Simulation summary

When the W interstitial in YAG (Y₃Al₅O₁₂) (Ia3̄d, No. 230) is calculated with r2SCAN meta-GGA (remark: the spin is unsure; a lower state may be missing), the unpaired-spin count for q = +6 is 0.0, the unpaired-spin count for q = +5 is 1, the unpaired-spin count for q = +4 is 2, the unpaired-spin count for q = +1 is 1, the unpaired-spin count for q = 0 is 0.0 and the m_loc(W), q = +5, PAW-sphere projection is 0.82 Bohr magnetons.
When the abstraction reaction WO₂Cl₂ + CH₃ → WO₂Cl + CH₃Cl in the gas phase is calculated with r2SCAN-D4//ωB97X-D3(BJ) (remark: the same calculation in ωB97M-V missed its lab check on transition metals' reaction enthalpies; strong spin-orbit coupling is left out), the enthalpy of reaction at 298 K is 118.7 kJ mol⁻¹.
We ran RPBE//r2SCAN+rVV10 on the reaction MoO2Br2 → MoOBr2* + O* on clean Mo(110) (supercell area of 1.12 nm²) (remark: r2SCAN+rVV10 missed its lab check on barriers; a higher saddle may lie on the way; a structure isn't fully relaxed; an unconfirmed saddle; the adsorbed molecule has a nearly broken bond) and found that its ΔE‡ (from the adsorbed state) is 0.02 eV.
We ran collision-limit rate theory on r2SCAN-D4//ωB97X-D3(BJ) on the gas-phase ligand exchange CuI + AlH3 → CuH + AlH2I (remark: not checked against measurements; no saddle was found, and the real rate may be far lower; the pair may be trapped as a complex) and found that its log10 of the upper-bound bimolecular rate constant in cm³/(molecule·s) at 100 °C (high-pressure limit) is -9.6, its log10 of the upper-bound bimolecular rate constant in cm³/(molecule·s) at 200 °C (high-pressure limit) is -9.5, its log10 of the upper-bound bimolecular rate constant in cm³/(molecule·s) at 300 °C (high-pressure limit) is -9.5 and its log10 of the upper-bound bimolecular rate constant in cm³/(molecule·s) at 400 °C (high-pressure limit) is -9.4.
When polar orthorhombic Hf₀.₅Zr₀.₅O₂ (space group Pca2_1) with 6.25% of the cations replaced by Ca and 12.5% by Nb (fully relaxed, single Hf₁₃Zr₁₃Nb₄Ca₂O₆₄ SQS) is calculated with GGA-PBEsol (remark: not checked against measurements), the direction-averaged optical permittivity is 5.48.
We ran HSE06 on r2SCAN geometries on an In atom (bonded to 5 O; 3.99 Å from the defect) at an O vacancy holding two H (charge 0; as two H on metals; the missing O was bonded to 4 In; nearest metals In at 2.3 Å, In at 2.6 Å, In at 2.6 Å, In at 2.8 Å and Zn at 3.0 Å) in amorphous oxide of In and Zn in the atomic ratio 1:2 (remark: such values missed their lab check, which had only other elements; a learned potential made the glass) and found that its ¹¹⁵In quadrupole coupling C_Q (eQV_zz/h) is 239 MHz.
When an O atom (neighbours Ga at 1.85 Å (which has 4 O), Ga at 1.99 Å (4 O), Zn at 1.99 Å (4 O), In at 2.37 Å (5 O); 2.45 Å from the defect) at an O vacancy (charge 0; the missing O was bonded to 2 In and 1 Ga; nearest metals In at 1.6 Å, Ga at 1.9 Å, In at 2.0 Å, Ga at 3.2 Å and Ga at 3.2 Å) in a-InGaZnO (In:Ga:Zn = 1:3:2) (broadening width 1 eV, energies corrected to reproduce the experimental peak in ZnO) is calculated with r2SCAN with a full core hole (remark: not checked against measurements; a learned potential made the glass), the O K-edge XANES peak height (absolute cross section, peak 1 of 2) is 1.13 Mb and the O K-edge absorption cross section at the 2nd of 2 peaks is 0.42 Mb.
We ran RPBE on the Zr vacancy on Si/Zr-terminated CuAl2-type Zr2Si(101) (ideal cut, lowest-energy termination) (remark: the same calculation in r2SCAN missed its lab check on pure metals' adatoms; its lowest form is Si vacancy plus Zr vacancy plus Si adatom; uses lower magnetic states in which it wasn't relaxed; this ideal face wouldn't be stable in equilibrium; the path runs obliquely to this direction) and found that its migration barrier along [1̄1̄1] is 2.08 eV, its diffusion activation energy parallel to [1̄1̄1], including the defect formation energy, for the stoichiometric crystal at 300 °C is 2.58 eV, its E_saddle (along [1̄1̄1], relative to the unreconstructed defect) is 2.07 eV, its migration barrier across [1̄1̄1] is 2.08 eV, its diffusion activation energy normal to [1̄1̄1], including the defect formation energy, for the stoichiometric crystal at 300 °C is 2.58 eV and its transition state energy ETS across [1̄1̄1] with the unreconstructed defect as the energy zero is 2.07 eV.
We ran ωB97M-V//ωB97X-D3(BJ) on the gas-phase ion-pair formation e⁻ + CF3CF2CHF2 → CHF2CFCF3⁺ + F⁻ + e⁻ (parent molecule: 1,1,1,2,2,3,3-heptafluoropropane) (remark: not checked against measurements) and found that its thermochemical threshold at 0 K is 11.29 eV.
We ran r2SCAN-D4//PBE0-D3(BJ) on the gas-phase reaction Ta(GeH3)Cl4 → TaCl4 + GeH3 (remark: not checked against measurements) and found that its ΔH_diss(298 K) of the bond is 169.3 kJ mol⁻¹.
When the ligand substitution [Ni(H₂O)₆]²⁺ + C₁₀H₈N₂ ⇄ [Ni(C₁₀H₈N₂)(H₂O)₄]²⁺ + 2 H₂O in aqueous medium (ligand, in any protonation state: 2,2′-bipyridine) is calculated with LC-ωPBE-D3(BJ)/SMD//B3LYP-D4 with no outer waters (remark: the same calculation in ωB97M-V/SMD missed its lab check; the method's mean absolute error on like measurements is 8.8 log units), the log10 of the stability constant at 25 °C is 15.5.
We ran rev-vdW-DF2 on SiHCl₃(ads) on Cu(111) (remark: this method missed its lab check) and found that its adsorbate binding energy (negative = attractive) is -0.37 eV and its reaction energy to form it from the gases HCl, SiH₄ and H₂ is -2.79 eV.
When a Cl atom (bonded to Ti, and to In of the surface) of intact adsorbed TiCl4 on pristine surface of amorphous InGaZnO₄ (areal coverage of 0.86 per square nanometer) is calculated with PBEsol ΔSCF on r2SCAN+rVV10 geometries (remark: not checked against measurements; one small patch, and a learned potential made the glass), the Cl 2p3/2 core-level shift (CLS) from the line of Cl bound to Ti in gas-phase TiCl₄ is -1.38 eV.
When a vacuum-separated ZrO₂ (011) slab containing 8 cation planes and constructed from the non-centrosymmetric orthorhombic structure (space group Pca2_1) (polar along c, 1 × (2 N in place of 3 O) on each face of the 38 Å² cell) is calculated with r2SCAN+rVV10 (remark: not checked against measurements; it may have no barrier to the lower form; only metastable; the k-mesh can miss a band edge), the electron affinity E_vac − EC (bulk EC, surface with positive bound polarization charge) is 1.37 eV and the bulk-based EA of the negatively polarized surface is 2.31 eV.
When P63mc ZnO containing 1.2×10²¹ cm⁻³ of Zr_Zn substitutional defects (2.78% of Zn sites) (periodic charge-neutral doping, pristine r2SCAN lattice constants, SOC not included) is calculated with r2SCAN meta-GGA (remark: the same calculation in HSE06 missed its lab check), the rigid-band blue shift of the absorption edge of the undoped host at the same electron density is 1.891 eV, the rigid-band conductivity effective mass of the pure host at the same free-electron density is 0.566 m0 and the unscreened plasma energy of the undoped host in the rigid-band approximation at the same electron concentration is 2.39 eV.
When a rutile cell of 8 TiO₂ formula units in which tin replaces 1 of the titanium atoms (unstressed C2/m structure) is calculated with r2SCAN+rVV10 (remark: not checked against measurements), the average bond length dav of Ti is 1.955 angstrom, the min. Ti bond length is 1.901 angstrom, the effective coordination number of Ti is 5.9, the maximum displacement of titanium atoms from their ideal sites is 0.10 angstrom, the average bond length dav of Sn is 2.042 angstrom and the min. Sn bond length is 2.031 angstrom.
We ran HSE06 hybrid DFT on B on O's site in cubic SrTiO3 (Pm-3m) and found that its maximum stable charge state, q_max is 5 e and its lowest stable charge state is 0.00 e.
We ran B2GP-PLYP-D3(BJ)//ωB97X-D3(BJ) on the reaction ScCl₃(C₂H₄)(g) + e⁻ → ScCl₃⁻(g) + C₂H₄⁺(g) + e⁻ (remark: not checked against measurements) and found that its thermochemical threshold at 0 K is 9.37 eV.
When H₂O_ads + O_ads → 2 OH_ads on the (111) surface of nickel is calculated with optB88-vdW//rev-vdW-DF2 (remark: the same calculation in rev-vdW-DF2 missed its lab check; a lower minimum lies just before the saddle), the Ea relative to separately adsorbed reactants is 0.33 eV.
We ran transition-state theory on rev-vdW-DF2//r2SCAN+rVV10 on H2O adsorbed on a full inhibitor layer of (dimethylamino)trimethylsilane (bound by SiMe3(NMe2) + H* → SiC3H9* + C2H7N; 2.7 per nm²) on amorphous Al₂O₃ film surface with an areal OH density of 7.2/nm² (supercell area of 1.11 nm²) (remark: r2SCAN+rVV10 missed its lab check on layers' densities and losses; one patch of a glass that a learned potential made; the slab has a lower form) and found that its molecular desorption activation energy from the local Arrhenius slope at 250 °C is 0.63 eV, its common logarithm of k_des in s⁻¹ for the molecularly adsorbed species leaving intact at 150 °C is 9.1, its common logarithm of k_des in s⁻¹ for the molecularly adsorbed species leaving intact at 250 °C is 10.6, its common logarithm of k_des in s⁻¹ for the molecularly adsorbed species leaving intact at 350 °C is 11.5 and its common logarithm of k_des in s⁻¹ for the molecularly adsorbed species leaving intact at 450 °C is 12.2.
We ran LAK on r2SCAN geometries on an O atom (bonded to 1 In and 2 Ga; 3.40 Å from the defect) at an O vacancy (charge +2; the missing O was bonded to 3 Ga; nearest metals Ga at 2.1 Å, Ga at 2.6 Å, Ga at 2.7 Å, Ga at 3.1 Å and Ga at 3.4 Å) in amorphous oxide of In and Ga in the atomic ratio 1:5 (remark: such values missed their lab check; a learned potential made the glass; includes a lasting rearrangement of the glass) and found that its ¹⁷O quadrupolar coupling constant C_Q is 5.56 MHz.
We ran r2SCAN+rVV10 on one Cs atom on free-standing graphene with a trivacancy (remark: not checked against measurements) and found that its barrier to cross the sheet from its landing position is 5.93 eV.
We ran HSE06 + Boltzmann transport with a constant mean free path on I2 La2 P1 (P3̄m1, No. 164) (DFT-r2SCAN optimised crystal structure) (remark: the same calculation in r2SCAN missed its lab check; without dispersion, so weakly bound layers or chains may lie too far apart; so anisotropic that a polycrystal's value can lie far from the mean; numerically unsure, as it hardly conducts in one direction) and found that its effective carrier density derived from the magnitude of the averaged Hall coefficient at 295 K is 0.870 ×10²² cm⁻³.
When interstitial hydrogen in amorphous Ga₂O₃ (EF at CBM, ½H₂ as reference state, 180-atom structure no. 1) is calculated with HSE06 hybrid DFT (remark: a learned potential made the glass; not checked against measurements), the formation energy of the energetically most favourable site, charge +1 is -0.21 eV, the lowest formation energy over sites at charge -1, considering only hydride configurations at -1 is 0.30 eV and the defect formation energy at the lowest-energy site (q = -1, OH beside two trapped electrons) is 0.02 eV.
When CH₃N(CH)NH(ads) → CH₃N(CH)N(ads) + H(ads) on the Pt(111) surface is calculated with harmonic transition-state theory on RPBE//rev-vdW-DF2, the decadic logarithm of the forward rate coefficient in s⁻¹ at 200 °C is 5.7, the decadic logarithm of the forward rate coefficient in s⁻¹ at 300 °C is 7.1, the decadic logarithm of the forward rate coefficient in s⁻¹ at 400 °C is 8.0 and the log₁₀(k_−1/s⁻¹), reverse step, per site with θ = 1 for each reacting adsorbate, T = 300 °C is 6.6.
When the N interstitial in Al1 Rh1 (Pm3̄m, No. 221) (ground-state configuration, N adjacent to 2 Rh and 4 Al) is calculated with r2SCAN meta-GGA, the nearest N–Rh separation is 1.98 angstrom, the nearest N–Al separation is 1.99 angstrom and the shortest distance from N to any Rh site of the undistorted host lattice is 1.49 angstrom.
We ran r2SCAN+rVV10 on MoOCl4 adsorbed on a full inhibitor layer of aniline (bound by aniline → C6H6N* + ½ H2; 2.0 per nm²), less one molecule per cell, on clean W(110) (supercell area of 1.48 nm²) (remark: not checked against measurements) and found that its molecular adsorption energy (negative if bound) is -6.93 eV.
When the gas-phase dissociative electron attachment e⁻ + Al(CH2Ph)Cl2 → AlCl2 + CH2Ph⁻ is calculated with r2SCAN-D4//ωB97X-D3(BJ) (remark: not checked against measurements), the thermochemical threshold at 0 K is 1.93 eV.
We ran r2SCAN-D4//PBE0-D3(BJ) on the gas-phase reaction W(NtBu)2(NMe2)2 + H2 → W(NtBu)2H(NMe2) + HNMe2 (remark: not checked against measurements) and found that its reaction enthalpy at 298 K is 62.0 kJ mol⁻¹.
When a pair made of the H interstitial and La incorporated on the Hf sublattice in monoclinic HfO₂ (P2₁/c, No. 14) (charge +1, spin 1/2, about C1 symmetry, nucleus: La with 7 O at 2.28 to 2.45 Å and 1 H at 2.85 Å, part of the defect, 2.34 Å from the atom with the most spin) is calculated with HSE06 hybrid DFT, the N↑ − N↓ in the atom's Voronoi cell is 0.024 electrons, the s contribution to the site's PAW-sphere spin magnetisation is 0.003 electrons, the site-projected net spin of p character (PAW sphere) is 0.016 electrons, the integrated d spin density inside the atomic PAW sphere is 0.004 electrons and the f-orbital spin population in the atom's PAW sphere is 0.003 electrons.
We ran GGA-PBEsol on S on the Si sublattice at the Σ5 (210)[001] symmetric tilt GB of NiSi₂ with the fluorite structure (area per solute atom of 1.30 nm²) (remark: not checked against measurements; the cut leaves faces that lie above the crystal's plain ones) and found that its change in ideal work of separation per segregant atom, Rice-Wang thermodynamic model, segregant remaining at its as-fractured site (negative if embrittling) is -1.02 eV.
When MoOCl₄ on the bare p(2×2)-reconstructed Si(100) surface with buckled dimers (coverage 0.85 per nm², reacted: split into MoOCl2 (on Si) and 2 × Cl (on Si), 2 Mo-Cl bonds opened) is calculated with HSE06-D3//r2SCAN+rVV10 (remark: the same calculation in r2SCAN+rVV10 missed its lab check; other products may be lower), the reactive adsorption energy E_ads vs. gas-phase adsorbate (more negative = stronger binding) is -5.91 eV.